First-principles data

[r2SCAN+rVV10] Rb2SeCl6 (Fm-3m): field gradient Vzz (Rb) = 0.00 ×10²¹ V/m², field gradient Vzz (Se) = 0.00 ×10²¹ V/m², field gradient Vzz (Cl) = 21.0 ×10²¹ V/m², field gradient's asymmetry (Cl) = 0.00, quadrupole coupling size (Cl) = 41.5 MHz, highest NQR line (Cl) = 20.8 MHz
[DFT-r2SCAN] LaIr3Ga4 (P4/mmm): field gradient Vzz (La) = 15.8 ×10²¹ V/m², field gradient's asymmetry (La) = 0.00, quadrupole coupling size (La) = 78.5 MHz, highest NQR line (La) = 16.8 MHz, field gradient Vzz (Ga) = -1.23 ×10²¹ V/m², field gradient's asymmetry (Ga) = 0.54
[DFT-r2SCAN] Na2HgO2 (No. 139): field gradient Vzz (Na) = 1.43 ×10²¹ V/m², field gradient's asymmetry (Na) = 0.00, quadrupole coupling size (Na) = 3.58 MHz, highest NQR line (Na) = 1.79 MHz, field gradient Vzz (O) = 14.5 ×10²¹ V/m², field gradient's asymmetry (O) = 0.00
[DFT-r2SCAN] AgZn4Ga5 (No. 12): field gradient Vzz (Ag) = 4.71 ×10²¹ V/m², field gradient's asymmetry (Ag) = 0.91